Computed values

Crystal & Symmetry & Method & Result \\
\hline
SrYS2 & R-3m & r2SCAN meta-GGA & field gradient Vzz (S) -0.16 ×10²¹ V/m²; field gradient's asymmetry (S) 0.00; quadrupole coupling size (S) 0.267 MHz; highest NQR line (S) 0.134 MHz \\
Y3Pt4Ga7 & C2/m & r2SCAN meta-GGA & reflectance (450 nm) 55 %; reflectance (550 nm) 60 %; reflectance (633 nm) 61 %; reflectance (650 nm) 62 % \\
Sr4Pt3Bi8 & P-4m2 & r2SCAN+rVV10 & states at the Fermi level 0.53 per eV per atom \\
Ti2Co5AlB2 & P4/mbm & r2SCAN meta-GGA & mean Bader charge (Ti) 1.51 e; mean Bader charge (Co) -0.77 e; mean Bader charge (Al) 1.89 e; mean Bader charge (B) -0.53 e \\